Computed values

bare TiC(100), ordered monolayer of the carboxylic acid C7H6O2 (R-COOH → RCOO* + ½ H2, R = phenyl), 3.06 molecules per nm², 2 per cell
functional: optB88-vdW on rev-vdW-DF2 geometries
remark: not checked against measurements; noisy by about 0.05 eV
work function of the uncoated surface: 4.70 eV

GaAs(110)–HfO₂ interface structure, As dangling bond (backed by three Ga) (charge 0; spin moment 1 μB; 1.1 Å into the GaAs from the interface; nearest its centre are As at 0.0 Å, Ga at 2.4 Å and Ga at 2.5 Å) in a stack
functional: PBEsol on HSE06 geometries
remark: atoms' shifts narrowly missed their lab check; one small model of the interface
initial-state As 3d binding-energy shift caused by the defect (one atom 0.0 Å from the defect's centre): -0.06 eV
initial-state Ga 2p binding-energy shift caused by the defect (one atom 2.4 Å from the defect's centre): -0.09 eV
initial-state Ga 2p binding-energy shift caused by the defect (mean over 2 atoms 2.5 Å from the defect's centre): -0.04 eV
initial-state O 1s binding-energy shift caused by the defect (one atom 3.1 Å from the defect's centre): -0.08 eV
initial-state O 1s binding-energy shift caused by the defect (one atom 3.5 Å from the defect's centre): -0.03 eV
initial-state O 1s binding-energy shift caused by the defect (one atom 3.6 Å from the defect's centre): -0.05 eV

tetragonal copper dialuminide (I4/mcm, tetragonal), free-standing 3.11 nm thick (110) film, [11̄1̄] transport at 300 K, 29-atomic-layer slab with two Al-terminated surfaces, each cleaved 1.35 Å above the underlying Al layer, top side carrying an ordered N adlayer of 4.9 × 10¹⁴ atoms/cm²
functional: r²SCAN
remark: not checked against measurements
ballistic conductance per width: 22.6 G₀/nm
ballistic conductance per cross-sectional area: 0.565 ×10¹⁵ S/m²
ratio to the bulk's ballistic conductance per area: 0.591
ratio to the bulk's conductivity (at the same constant relaxation time): 0.397
ratio to the clean film's ballistic conductance (along the same crystal direction): 0.716

α-cristobalite SiO2(101) with 4.9 single silanols per nm², band of the C-C stretch of CH3 bonded to C (mixed with the N-C stretch of CH2 bonded to C and N; the lower in wavenumber of 2 such; one mode per cell) at the reacting site after the step O-H* + Hf(NEtMe)4 → O-Hf(NEtMe)3* + HNEtMe, 1.6 nm² cell
functional: rev-vdW-DF2
remark: the product may have lower forms
mean length of the stretching bonds: 1.529 Å

Ge-O bond breaking by acid hydrolysis (H₃O⁺, aqueous) in the Ge(OH)₃-OGe(OH)₃ cluster model of GeO₂, 6 additional explicit H₂O, etchant at 1 mol L⁻¹, associative reaction path
functional: PBE0-D3(BJ)/SMD//B3LYP-D4
remark: this method missed its lab check; probably too high, as the hydronium must stay beside the bond
Gibbs energy barrier at 25 °C (largest rise from the reactants or any minimum reached first): 41.9 kJ/mol
log10 of the Eyring rate per bond in s⁻¹ (25 °C, 1 mol/L of etchant): 5.5

interstitial H atom near the interface of a Si₃N₄ layer on Si(111), d = 4.1 Å into Si, interface 2, q = +1: bonded to 2 Si, q = -1: bonded to 1 Si, EF at VBM of Si, referenced to H₂ molecules
functional: HSE
remark: one site in one model; not checked against measurements
formation energy (charge +1): 0.63 eV
formation energy (charge 0): 1.49 eV

cubic tungsten (Pm3̄n, cubic), Ni interstitial migration
functional: RPBE on r2SCAN geometries
remark: not checked against measurements
solution energy at the highest saddle (against bulk Ni): 5.20 eV

β-Si3N4(0001) with 6.0 NH2 and 6.0 NH per nm², reaction N-H* + SnMe(NMe2)3 → N-SnMe(NMe2)2* + HNMe2 (first ligand exchange), 1.50 nm² cell
functional: HSE06-D3(BJ)//r2SCAN+rVV10
remark: not checked against measurements
adsorption energy before reaction (negative if bound): -0.79 eV
reaction energy (from the separated reactants to the separated products): -0.75 eV
reaction energy (from the separated reactants to the separated products, at the best site found): -0.89 eV
reaction energy (from the separated reactants to the adsorbed products, before desorption): -1.21 eV
desorption energy of the gaseous product: 0.46 eV

gaseous BiNi(thd)2(hfac)3, from the P1̄ polymorph, 2 formula units per primitive cell, treated with an ordered model of its disorder
functional: rev-vdW-DF2
dipole moment: 13.09 D
mean Ni-O bond length: 2.019 Å
mean Bi-O bond length: 2.413 Å

amorphous indium gallium oxide with an atomic In:Ga ratio of 1:2, In atom (bonded to 5 O; 2.50 Å from the defect) at interstitial H (charge -1; as H on metal; nearest metals Ga at 1.6 Å, In at 2.5 Å, Ga at 2.7 Å, Ga at 2.8 Å and In at 3.5 Å)
functional: r²SCAN
remark: such values missed their lab check, which had only other elements; a learned potential made the glass; usually not the lowest form at this charge; includes a lasting rearrangement of the glass
quadrupole coupling C_Q of ¹¹⁵In: 263 MHz
field-gradient asymmetry η: 0.36

atomic O adsorbed on Si-terminated NbSi2(10-12) precovered with 11.7 O per nm², 1.53 nm² cell
functional: rev-vdW-DF2
remark: the surface itself rearranges; the layer has a lower arrangement that the search missed; may include a further rebuilding of the surface
net Bader charge on the adsorbate: -1.61 e
work function change on adsorption: 0.13 eV
highest harmonic wavenumber of the adsorbate: 719 cm-1

amorphous gallium zinc oxide with an atomic Ga:Zn ratio of 1:1, Ga atom (neighbours O at 1.80, 1.91, 1.98, 2.03 and 2.09 Å; nearest metal Ga at 2.99 Å; 2.48 Å from the defect) at interstitial H (charge +1; as a hydroxyl; nearest metals Zn at 2.5 Å, Ga at 2.5 Å, Zn at 2.5 Å, Zn at 2.6 Å and Ga at 2.8 Å)
functional: r²SCAN
remark: such values missed their lab check; a learned potential made the glass; includes a lasting rearrangement of the glass
quadrupole coupling C_Q of ⁷¹Ga: -12.5 MHz
field-gradient asymmetry η: 0.84